Calculated properties

| crystal | symmetry | system | method | density of states N(E) averaged over approximately E_F ± 0.4 eV [states/eV per atom] |
|---|---|---|---|---|
| CaIn2Ga2 | I4/mmm | neutral Ca self-interstitial, calculated in a cell of 25 atoms | HSE12 | 0.303 |
| La7In | Fm-3m | Ga substituting for In, 1 in 4 | DFT (LDA) | 1.294 |